We ran WC on the (100) surface of Fe3NiP2 (space group Pmn21) (5.3 Å film) and found that its density of electronic states g(E) within roughly 0.2 eV on either side of the Fermi level is 0.928 states/eV per atom, its spin polarization ratio near the Fermi energy is -28.09 % and its maximum spin magnetic moment on a single atom is 2.308 μB.

We ran LDA (VWN) on a (11-20) film of TiN (about 7 Å thick) and found that its density of electronic states g(E) within roughly 0.2 eV on either side of the Fermi level is 0.682 states/eV per atom, its spin polarization ratio near the Fermi energy is 1.76 % and its maximum spin magnetic moment on a single atom is 0.128 μB.

We ran DFT-LDA on the (110) face of NbTiSi$_4$ (space group F222, orthorhombic) (8.4 Å thick film) and found that its density of electronic states g(E) within roughly 0.2 eV on either side of the Fermi level is 0.490 states/eV per atom.

We ran RPBE on the (11-20) surface of WC-type NbN (space group P-6m2) (8.9 Å film) and found that its density of electronic states g(E) within roughly 0.2 eV on either side of the Fermi level is 0.551 states/eV per atom.